At the HSE06 with spin-orbit coupling level, sulvanite Cu₃NbTe₄ (P-43m, cubic) shows a HSE06-calculated overall uniaxial share of spin polarisation at the conduction band edge of 33 %, a direct–fundamental bandgap difference ΔEg in HSE06 with SOC of 0.64 eV, a valley splitting at the valence band maximum (HSE06) of 0.000 meV and a Rashba character of the spin texture around the conduction band minimum in HSE06 of 0.00 %.